transition-state theory on HSE06-D3(BJ)//r2SCAN+rVV10 run on hydroxylated monoclinic ZrO2 (-111) surface with a bridging OH density of 4.5 nm⁻², reaction [C6H5N]H* + Hf(NMe2)4 → [C6H5N]Hf(NMe2)3* + HNMe2 (Hf(NMe2)4 = tetrakis(dimethylamido)hafnium) at a full inhibitor layer of aniline (bound by aniline + OH* → C6H6N* + H2O; 2.3 per nm²), less one molecule per cell,, 1.33 nm² periodic slab, gas held at 10 Pa (remark: not checked against measurements; from a constrained structure, not a true saddle; the top may be a constrained point on the way into the layer; with estimated vibrations) finished: log10(r_net / s⁻¹) per site at 150 °C, competing reactions neglected = 3.8, log10(r_net / s⁻¹) per site at 250 °C, competing reactions neglected = 2.0, log10(r_net / s⁻¹) per site at 350 °C, competing reactions neglected = 0.4